Within PBEsol+SOC, a free-standing 2D crystal of GeSeTe (-1% in-plane biaxial strain) (remark: doubtful) is found to have a work function of 5.03 eV.
Within LDA, a free-standing 2D crystal of SnZrSSe$_3$ (remark: doubtful) is found to have a work function of 6.11 eV.
Within r2SCAN+rVV10, a free-standing 2D crystal of hafnium zirconium tantalum sulfide (HfZrTaS$_6$) (+1.2% in-plane biaxial strain) (remark: doubtful) is found to have a work function of 5.26 eV.